DFT results

We ran PBEsol on the N interstitial at the (101) twin boundary of MnP-type NiSi (GB solute coverage = 0.99 atoms nm⁻²) (remark: not checked against measurements; a lower structure may exist) and found that its ΔE_seg, most stable site, referenced to the like site in bulk NiSi (negative for binding) is -1.54 eV.